First-principles data

Within PET-MAD-S 1.6 (machine-learned potential), AuNbTi2 in #123 (lattice fixed to that of Zr2NbAu) (remark: without LO-TO splitting) is found to have a maximum zone-center phonon frequency (no LO-TO splitting) of 196 cm^-1.
Within HSE, BaLa2Se5Zn in #140 is found to have a calculated direct band gap of 1.658 eV.
LaC8 in P6/mmm was studied in RPA@r2SCAN, where its formation enthalpy equals -0.01 eV atom⁻¹.
Within PET-MAD-S 1.6 (machine-learned potential), Al3PAs2 in Imm2 is found to have a lowest optical phonon frequency at Γ (imaginary shown as negative) of 100.8 cm^-1, a direction-averaged lattice contribution to the thermal conductivity at room temperature of 54.61 W/m·K and a mean κ_lat of the monoisotopic crystal at room temperature of 54.61 W/m·K.